Calculated properties

According to DFT (r2SCAN), Na3BN2 (space group P21/c) has an energy separation ΔE to the next valence band of 0.00 eV.
At the r2SCAN+rVV10 level, Ba₃SnCl₈ (space group I4/mmm, tetragonal) shows an energy separation ΔE to the next valence band of 0.71 eV.
At the r2SCAN+rVV10 level, C₁₄H₁₇ClO₃S (space group P2₁, monoclinic) shows an energy separation ΔE to the next valence band of 0.00 eV.
At the r2SCAN+rVV10 level, Cs₂KInSb₂ (space group Ibam, orthorhombic) shows an energy separation ΔE to the next valence band of 0.02 eV.
At the DFT (r2SCAN) level, Nd₂GeB₂O₈ (space group Pbcn, orthorhombic) shows an energy separation ΔE to the next valence band of 0.00 eV.
At the r2SCAN+rVV10 level, C₄SBr₄ (space group Pc, monoclinic) shows an energy separation ΔE to the next valence band of 0.00 eV.
At the DFT (r2SCAN) level, RbTbP4O12 (space group P21/c) shows an energy separation ΔE to the next valence band of 0.00 eV.
According to r2SCAN+rVV10, CsCd₄As₃ (space group P4/mmm, tetragonal) has an energy separation ΔE to the next valence band of 0.00 eV.
According to r2SCAN+rVV10, KYGe2Cl8 (space group P-1) has an energy separation ΔE to the next valence band of 0.04 eV.
According to DFT (r2SCAN), Ba₄PdO₆ (space group R3̄c, rhombohedral) has an energy separation ΔE to the next valence band of 0.22 eV.
At the DFT (r2SCAN) level, alpha-NaSbS₂ shows an energy separation ΔE to the next valence band of 0.77 eV.
At the DFT (r2SCAN) level, CdGe(PO4)2 (space group C2/m) shows an energy separation ΔE to the next valence band of 0.67 eV.
At the DFT (r2SCAN) level, KCu3Te2 (space group C2/m) shows an energy separation ΔE to the next valence band of 0.08 eV.
According to r2SCAN+rVV10, BaCeCl₆ (space group C2/m, monoclinic) has an energy separation ΔE to the next valence band of 0.06 eV.
According to r2SCAN+rVV10, C10H14AgNO6S (space group P21) has an energy separation ΔE to the next valence band of 0.00 eV.
According to DFT (r2SCAN), TlSn₂SbO₈ (space group Cmmm, orthorhombic) has an energy separation ΔE to the next valence band of 0.23 eV.